DFT results

Crystal & Case & Theory & Remark & Weakest principal component of the chromium-53 hyperfine interaction [MHz] & ⁵³Cr principal hyperfine coupling constant (intermediate in magnitude) [MHz] & Largest-magnitude principal HFCC A$_{ii}$(⁵³Cr) [MHz] & Core-polarization contribution to the ⁵³Cr isotropic hyperfine constant [MHz] \\
\hline
sinoite (Si$_{2}$N$_{2}$O) & chromium-for-silicon substitution, charge +1, spin 1/2, about C1 symmetry, nucleus: Cr with 1 O at 1.70 Å and 3 N at 1.75 to 1.77 Å, part of the defect and with the most spin & DFT-HSE06 & transition-metal guests' couplings missed their lab check; the orbital term is left out, and may be large & -20.9 & 21.9 & 59.2 & 61.2 \\